Calculated properties

* SnTe2 (P6_3mc): HSEsol theoretical band gap 0.00 eV
* LaLuSi2O7 (C2): r2SCAN+D3(BJ) theoretical smallest direct gap 5.306 eV
* Pb2RuNbO6 (P4/mmm): GGA-PBEsol density of states within about 0.2 eV of the Fermi level 0.308 states/eV per atom, spin polarisation near the Fermi level -37.93 %, largest spin moment on one atom 0.773 μB
* ordered Mg0.75Zn0.25Se (C2/m): LDA theoretical smallest direct gap 0.983 eV
* Zr2TiVSi4 (Pmm2), pressure: 12 GPa: AM05 density of states within about 0.2 eV of the Fermi level 0.483 states/eV per atom
* Co2RuSi6 (P-3m1): MS2 (remark: doubtful: it includes the strain energy of another functional's geometry) energy of formation -0.23 eV/atom
* PtSi (F-43m): PW91 (remark: doubtful: it includes the strain energy of another functional's geometry) energy relative to the Pnma structure 258.8 meV/atom
* B1 LiCl, +2.4% biaxial (110) strain at constant perpendicular cell length: GGA-PBE energy relative to the unstrained cell 4.541 meV/atom, mean in-plane stress, positive in tension 1.685 GPa